DFT results

At the PBEsol level, TiPdIn in P-62m shows a cell length a of 7.622 Å, a unit-cell edge length c of 3.035 Å, a volumetric mass density of 8.779 g/cm³, an avg. NN distance r<sub>NN</sub> of 2.742 Å and a separation of the closest pair of atoms of 2.690 Å.

At the r2SCAN level, the Sn<sub>Po</sub> defect in La<sub>4</sub>PoTe<sub>3</sub> in Pm-3m, no. 221 (1 out of 4) shows a cell length a of 6.535 Å, an average nearest-neighbor distance at the 6-coordinate dopant site of 3.170 Å and a per-atom volume change ΔV/V<sub>0</sub> of 0.093 %.

According to r2SCAN, the Ti<sub>Sc</sub> defect in Ni<sub>2</sub>ScAsO<sub>6</sub> in R3, no. 146 (1 out of 4) has a cell length a of 5.027 Å, a unit-cell edge length c of 13.68 Å, an average nearest-neighbor distance at the 6-coordinate dopant site of 2.068 Å and a per-atom volume change ΔV/V<sub>0</sub> of -0.515 %.

At the PBEsol level, Si substituting for As (site 3 of 3) in Ca2TiNi3As4 in C222 (1 in 12) shows a cell length a of 5.774 Å, a b of 5.784 Å, a unit-cell edge length c of 9.972 Å, an average nearest-neighbor distance at the 5-coordinate dopant site of 2.436 Å and a per-atom volume change ΔV/V<sub>0</sub> of -0.230 %.

At the r2SCAN level, cubic SnNb<sub>3</sub> shows a cell length a of 5.302 Å. Experiment gives it a = 5.292 Å (β-W type, sintered at 1000 C).

According to HSE06, Mg substituting for Cr (4-fold site) in Ca2Cr2O5 in Cm (1 in 8) (remark: not the ground state) has a cell length a of 7.730 Å, a b of 14.78 Å, a unit-cell edge length c of 5.367 Å, an average nearest-neighbor distance at the 4-coordinate dopant site of 1.959 Å and a per-atom volume change ΔV/V<sub>0</sub> of -0.021 %.

According to r²SCAN+D3(BJ), ordered Hf<sub>0.75</sub>Ti<sub>0.25</sub>S<sub>1.25</sub>Se<sub>0.75</sub> in Cm, no. 8 has a cell length a of 12.55 Å, a b of 7.247 Å and a unit-cell edge length c of 5.975 Å.

At the r2SCAN level, CuNiCa<sub>2</sub> in R3m, no. 160 shows a cell length a of 4.065 Å, a unit-cell edge length c of 21.58 Å, a volumetric mass density of 3.266 g/cm³, an avg. NN distance r<sub>NN</sub> of 2.663 Å and a separation of the closest pair of atoms of 2.347 Å.

At the r2SCAN level, Sr substituting for Ba (16-fold site) in Ba5Al6 in P-6m2 (1 in 15) shows a cell length a of 6.066 Å, a unit-cell edge length c of 11.23 Å, an average nearest-neighbor distance at the 16-coordinate dopant site of 3.945 Å and a per-atom volume change ΔV/V<sub>0</sub> of -0.634 %.

According to PBEsol, Cd<sub>2</sub>BaK<sub>2</sub>Te<sub>4</sub> in C2/m, no. 12 has a cell length a of 17.72 Å, a b of 4.622 Å, a unit-cell edge length c of 8.787 Å, a volumetric mass density of 4.719 g/cm³, an avg. NN distance r<sub>NN</sub> of 3.042 Å and a conventional-cell β of 111.6 deg.

According to r2SCAN, the W<sub>Ta</sub> defect (site 1 of 3) in ordered Ta<sub>0.75</sub>Nb<sub>1.25</sub>C in P3m1, no. 156 (1 out of 12) has a cell length a of 3.123 Å, a unit-cell edge length c of 19.83 Å, an average nearest-neighbor distance at the 3-coordinate dopant site of 2.144 Å and a per-atom volume change ΔV/V<sub>0</sub> of -0.342 %.

At the r2SCAN level, VAu7Cu8 in I4/mmm (middle pair) shows a cell length a of 8.199 Å, a unit-cell edge length c of 13.70 Å and a d<sub>min</sub>(V–V) of 3.853 Å.

According to r²SCAN+D3(BJ), Cr substituting for Si (site 1 of 2) in SiSe2 in P21/c (1 in 8) has a cell length a of 6.354 Å, a b of 16.74 Å, a unit-cell edge length c of 6.207 Å, an average nearest-neighbor distance at the 4-coordinate dopant site of 2.323 Å and a per-atom volume change ΔV/V<sub>0</sub> of -0.557 %.

According to PBEsol, the Bi<sub>Ti</sub> defect in ilmenite TiNiO<sub>3</sub> in R-3, no. 148 (Bi doping level: 12.5%) (remark: not the ground state) has a cell length a of 5.070 Å, a unit-cell edge length c of 13.58 Å, an average nearest-neighbor distance at the 6-coordinate dopant site of 2.249 Å and a per-atom volume change ΔV/V<sub>0</sub> of 2.952 %.

At the PBEsol level, a (110) film of Ag<sub>5</sub>Zr<sub>3</sub> (roughly 7 angstroms thick) shows a cell length a of 4.705 Å, a b of 13.54 Å, an avg. NN distance r<sub>NN</sub> of 2.837 Å and a vertical distance between the top and bottom atoms of 4.711 Å.

At the HSE06 level, the Ru<sub>Nb</sub> defect (site 1 of 2) in NbBiO<sub>4</sub> in P-1, no. 2 (1 out of 4) shows a cell length a of 5.535 Å, a b of 7.621 Å, a unit-cell edge length c of 7.859 Å, an average nearest-neighbor distance at the 6-coordinate dopant site of 1.946 Å and a per-atom volume change ΔV/V<sub>0</sub> of -2.249 %.